First-principles data

r2SCAN gives CrB-type NbB a ρ(300 K) of 9.7 uOhm cm. In the lab, it shows a resistivity of 64.5 μΩ cm (rhombic).